Computed values

- InSnBr3(0001) slab [R-3], 14.2 Å film: WC electron affinity 2.68 eV
- PbCdOCl2 [P21/c], (010) surface, 12.0 Å film: BEEF-vdW electron affinity 3.84 eV
- BaSbO2Cl(100) slab [Cmcm], 8.7 Å film: r²SCAN+D3(BJ) electron affinity 3.88 eV
- Pt3TeS4Se, 2D sheet: HSE06 (remark: doubtful) electron affinity 3.73 eV